According to ωB97X-D3(BJ), the exit-channel complex of the gas-phase InF₃ + AlI₃ → InF₂I + AlFI₂ ligand exchange (in the singlet electronic state) has a r_In–F (bond cleaved in the reaction) of 4.22 Å, an In–F Mayer BO (bond cleaved in the reaction) of 0.00, a r_Al–I (bond cleaved in the reaction) of 5.05 Å, an Al–I Mayer BO (bond cleaved in the reaction) of 0.00, an In–I separation for the bond created by the reaction of 2.57 Å and a MBO(In–I) for the bond formed during the reaction of 1.16.
At the ωB97X-D3(BJ) level, the abstraction reaction InF₃ + CH₃ → InF₂ + CH₃F in the gas phase shows a distance between the In and F atoms of the reacting bond in the first reactant of 1.92 Å, a MBO(In–F) for the reacting bond in the first reactant of 0.91 and an In Hirshfeld charge (first reactant) of 0.99 e.
At the ωB97X-D3(BJ) level, the first-order saddle point along the gas-phase abstraction path from InF₃ + CH₃ to InF₂ + CH₃F (doublet-state reaction) shows a length of the breaking In–F bond of 2.06 Å, a Mayer bond index of the breaking In···F bond of 0.54, a r_C–F (forming bond) of 1.89 Å and a Mayer bond order (MBO) of the C–F bond being formed of 0.24.
According to ωB97X-D3(BJ), the gas-phase InF₃ + Si₂H₆ silylation product complex before separation into In(SiH₃)F₂ and SiH₃F (in the singlet electronic state) has a r_In–F (bond cleaved in the reaction) of 2.35 Å, an In–F Mayer BO (bond cleaved in the reaction) of 0.16, an interatomic distance for the Si–Si bond that undergoes cleavage of 5.40 Å, a MBO of the breaking Si–Si bond of 0.00, an In–Si separation for the bond created by the reaction of 2.51 Å and a MBO(In–Si) for the bond formed during the reaction of 0.95.
According to ωB97X-D3(BJ), the exit-channel complex of the gas-phase InF₃ + AlCl₃ → InClF₂ + AlCl₂F ligand exchange (in the singlet electronic state) has a r_In–F (bond cleaved in the reaction) of 4.14 Å, an In–F Mayer BO (bond cleaved in the reaction) of 0.00, a r_Al–Cl (bond cleaved in the reaction) of 4.67 Å, an Al–Cl Mayer BO (bond cleaved in the reaction) of 0.00, an In–Cl separation for the bond created by the reaction of 2.27 Å and a MBO(In–Cl) for the bond formed during the reaction of 1.11.
According to ωB97X-D3(BJ), gaseous InFI (name: fluoroiodoindium) has a d(In–F) of 1.962 Å, a d(In–I) of 2.649 Å and a ∠F–In–I of 119 °.
At the ωB97X-D3(BJ) level, gaseous InF2Br⁺ (doublet, cation of: bromodifluoroindium) shows a r(In-F) (center to ligand) of 1.873 Å, a d(In–Br) of 2.684 Å, a smallest angle subtended at indium by its bromine and fluorine neighbours of 100 °, a maximum bond angle θ(Br-In-F) of 101 ° and a bond angle ∠(F–In–F) of 159 °.
According to ωB97X-D3(BJ), the gas-phase protolysis InF3 + HCOOH → In(HCOO)F2 + HF has a distance between the In and F atoms of the reacting bond in the first reactant of 1.92 Å, a MBO(In–F) for the reacting bond in the first reactant of 0.91, an In Hirshfeld charge (first reactant) of 0.99 e, a d(H–O) of the reacting bond in the second reactant of 0.97 Å and a MBO of the reacting H–O bond in reactant 2 of 0.95.
At the ωB97X-D3(BJ) level, the entrance complex for the InF₂ + SiCl₃F abstraction channel of the gas-phase InF₃ + SiCl₃ reaction (S = 1/2) shows a r_In–F (bond cleaved in the reaction) of 1.94 Å, an In–F Mayer BO (bond cleaved in the reaction) of 0.82, a Si–F separation for the bond created by the reaction of 3.36 Å and a MBO(Si–F) for the bond formed during the reaction of 0.00.
According to ωB97X-D3(BJ), the gas-phase ligand exchange InF3 + Al(C2H5)3 → In(C2H5)F2 + Al(C2H5)2F has a distance between the In and F atoms of the reacting bond in the first reactant of 1.92 Å, a MBO(In–F) for the reacting bond in the first reactant of 0.91, an In Hirshfeld charge (first reactant) of 0.99 e, a d(Al–C) of the reacting bond in the second reactant of 1.96 Å, a MBO of the reacting Al–C bond in reactant 2 of 1.03 and an Al Hirshfeld charge (reactant 2) of 0.57 e.
At the ωB97X-D3(BJ) level, gaseous InF2⁻ (singlet, anion of: indium difluoride) shows a r(In-F) (center to ligand) of 2.080 Å and a bond angle ∠(F–In–F) of 97 °.